Calculated properties

When a (011)-oriented orthorhombic RbAuS surface [Cmcm, No. 63] is calculated with r2SCAN+rVV10, the surface energy is 0.39 J/m2.
Measurements on BePo (F-43m) find a density of 7.3 g/cm³ (sphalerite). When zinc blende beryllium polonide is calculated with DFT (r2SCAN), the density is 7.14 g/cm³, the energy above competing phases is -121 meV/atom and the cohesive energy is 3.12 eV/atom.